First-principles data

PBEsol predicts that CaN<sub>2</sub>Sn (I-42d) has a reciprocal of the direction-averaged inverse hole effective mass of 0.684 m0.
PBEsol predicts that CuOTeY (P4/nmm) (remark: doubtful) has a reciprocal of the direction-averaged inverse hole effective mass of 0.394 m0.